First-principles data

With GGA-PBEsol, we obtain for PtPd3 in P-6m2 a ρλ perpendicular to the c-axis of 3.876 10⁻¹⁶ Ω m² and a ρλ along the c-axis of 6.771 10⁻¹⁶ Ω m².
Calculations on hexagonal HfTa2V3N6 in P-6m2 with HSE06 yield a volume per atom of 9.6 Å3/atom.
Calculations on monoclinic GeSi3 in P2/m with PET-OMat-S (machine-learned potential) yield a volume per atom of 21.1 Å3/atom.
With PET-OMAD-S (machine-learned potential), we obtain for In2SbAlAs4 in R3m a ΔH_f of -0.04 eV atom⁻¹.